Crystal; Symmetry; Theory; Remark; Mixing enthalpy with respect to P63/mmc Ni3Pt and P63/mmc Ni3Co [meV atom⁻¹]
Ni6CoPt; P-6m2; WC; doubtful: it includes the strain energy of another functional's geometry; 13.64